{"formula": "InGaZnO₄ in the amorphous state", "case": "In atom (bonded to 5 O and 1 H; to 6 O without the defect; 2.06 Å from the defect) at interstitial H (charge -1; as H on metal; nearest metals Ga at 1.6 Å, In at 2.1 Å, In at 2.7 Å, Zn at 3.3 Å and In at 3.4 Å)", "xc": "HSE06 on r2SCAN geometries", "remark": "such values missed their lab check, which had only other elements; a learned potential made the glass; usually not the lowest form at this charge", "¹¹⁵In NMR quadrupolar coupling parameter C_Q [MHz]": -167}